First-principles data

At the PET-MAD-S 1.6 (machine-learned potential) level, HfTa₂Ge₆ (space group No. 21) shows a volume of 16.4 Å³ per atom.
At the rev-vdW-DF2 level, ZrS2 (space group Fm-3m) shows a lowest optical phonon at the zone centre (negative if imaginary) of 149.7 cm⁻¹.
At the r2SCAN meta-GGA level, beta′-CuZn (-2.4% isotropic strain within the (110) plane) shows a density of states within about 0.2 eV of the Fermi level of 0.230 states/eV per atom, a mean Fermi velocity of 13.62 10⁵ m/s, an energy relative to the unstrained cell of 11.94 meV/atom and a mean in-plane stress, positive in tension of -7.176 GPa.
At the optB88-vdW level, a sheet of CdSb2SnS6 shows an electron affinity of 5.22 eV.